Q: What does harmonic transition-state theory on optB88-vdW//rev-vdW-DF2 give for decomposition of adsorbed SiF(CH3)2 to adsorbed SiFCH3 and adsorbed CH3 on the Ru(0001) surface (remark: the same calculation in rev-vdW-DF2 missed its lab check on barriers)?
A: The log10 of the rate constant of the forward reaction in s⁻¹ at 200 °C is 10.1, the log10 of the rate constant of the forward reaction in s⁻¹ at 300 °C is 10.5, the log10 of the rate constant of the forward reaction in s⁻¹ at 400 °C is 10.9 and the lg(k_rev/s⁻¹) at 300 °C, site-normalised, unit coverages is 6.8.

Task: estimate the harmonic transition-state theory on rev-vdW-DF2 result for the HCOOH* + Cl* → HCOO* + HCl* step on the (110) surface of Mo (remark: this method missed its lab check on barriers).
Answer: log10 of the forward rate constant in s⁻¹ at 200 °C, per site at unit coverages -0.3, log10 of the forward rate constant in s⁻¹ at 300 °C, per site at unit coverages 2.1, log10 of the forward rate constant in s⁻¹ at 400 °C, per site at unit coverages 3.8 and lg(k_rev/s⁻¹) at 300 °C, site-normalised, unit coverages 11.4